Calculated properties

monoclinic HfO2 [P21/c], Nb on Hf's site next to interstitial O, charge -1, atom: Nb with 8 O at 1.94 to 2.44 Å, part of the defect by HSE06 ΔSCF on r²SCAN geometries (remark: such values missed their lab check, which had only other elements) → Nb 3d BE shift referenced to the niobium-on-hafnium defect with charge +1 -0.87 eV